At the r2SCAN+rVV10 level, Cs₂TeI₄Br₂ (space group I4/mmm, No. 139) shows a mean energy of the filled iodine 5p states measured from the valence band edge of -1.32 eV, a per-atom electron population of the occupied Br(4p) states of 5.5 and a mean energy of the filled bromine 4p states measured from the valence band edge of -1.82 eV.

At the r2SCAN+rVV10 level, AcHI₂ (space group R3m, No. 160) shows a mean energy of the filled iodine 5p states measured from the valence band edge of -1.16 eV.

According to r²SCAN, orthorhombic Ag₈SnSe₆ has a mean energy of the filled selenium 4p states measured from the valence band edge of -2.78 eV.

At the r2SCAN+rVV10 level, BaSr2Ge3S9 (space group P-1) shows a mean energy of the filled sulfur 3p states measured from the valence band edge of -1.95 eV.

According to r2SCAN+rVV10, EuHgSnS₄ (space group Ama2, No. 40) has a mean energy of the filled tin 5s states measured from the valence band edge of -9.87 eV, a per-atom electron population of the occupied Sn(5p) states of 2.0, a per-atom electron population of the occupied S(3p) states of 4.7 and a mean energy of the filled sulfur 3p states measured from the valence band edge of -3.92 eV.

According to r2SCAN+rVV10, Ba₂MgThS₅ (space group Cmc2₁, No. 36) has a mean energy of the filled sulfur 3p states measured from the valence band edge of -1.35 eV.

At the r2SCAN+rVV10 level, CsRbCeBr6 (space group P-31c) shows a mean energy of the filled cerium 4f states measured from the valence band edge of -0.63 eV, a per-atom electron population of the occupied Br(4p) states of 5.4 and a mean energy of the filled bromine 4p states measured from the valence band edge of -0.94 eV.

According to r2SCAN+rVV10, CsTl2BiBr6 (space group R3) has a mean energy of the filled bismuth 6s states measured from the valence band edge of -9.52 eV, a per-atom electron population of the occupied Bi(6p) states of 2.0, a per-atom electron population of the occupied Br(4p) states of 5.4 and a mean energy of the filled bromine 4p states measured from the valence band edge of -1.54 eV.

At the r²SCAN level, FeGa2Se3S (space group P1) shows a mean energy of the filled selenium 4p states measured from the valence band edge of -3.14 eV, a per-atom electron population of the occupied S(3p) states of 4.7 and a mean energy of the filled sulfur 3p states measured from the valence band edge of -3.61 eV.

At the r2SCAN+rVV10 level, Rb₃AsSe₄ (space group Pnma, No. 62) shows a mean energy of the filled selenium 4p states measured from the valence band edge of -1.29 eV.

According to r2SCAN+rVV10, Ag₂In₂Te₃S (space group C2, No. 5) has a mean energy of the filled tellurium 5s states measured from the valence band edge of -11.14 eV, a per-atom electron population of the occupied Te(5p) states of 4.5, a mean energy of the filled tellurium 5p states measured from the valence band edge of -2.52 eV, a per-atom electron population of the occupied S(3p) states of 4.8 and a mean energy of the filled sulfur 3p states measured from the valence band edge of -3.44 eV.

At the r2SCAN+rVV10 level, RbLiAc2S4 (space group Cmcm) shows a mean energy of the filled sulfur 3p states measured from the valence band edge of -1.05 eV.

According to r2SCAN+rVV10, BaAl₂Te₄ (space group I422, No. 97) has a mean energy of the filled tellurium 5p states measured from the valence band edge of -1.71 eV.

At the r2SCAN+rVV10 level, KYBeTe₃ (space group Cmcm, No. 63) shows a mean energy of the filled tellurium 5p states measured from the valence band edge of -2.05 eV.

At the r2SCAN+rVV10 level, RbKSiTe₂Se (space group C2/m, No. 12) shows a mean energy of the filled tellurium 5s states measured from the valence band edge of -10.27 eV, a per-atom electron population of the occupied Te(5p) states of 4.6, a mean energy of the filled tellurium 5p states measured from the valence band edge of -1.68 eV, a per-atom electron population of the occupied Se(4p) states of 4.9 and a mean energy of the filled selenium 4p states measured from the valence band edge of -1.80 eV.

According to r2SCAN+rVV10, CdSn₅Br₁₂ (space group C2/m, No. 12) has a mean energy of the filled bromine 4p states measured from the valence band edge of -2.36 eV.